At the DFT (PBE) level, BaSrAu4O8 (I-4) shows an enthalpy of mixing ΔH_mix from the I41/a end members BaAu2O4 and SrAu2O4 of 4.563 meV per atom.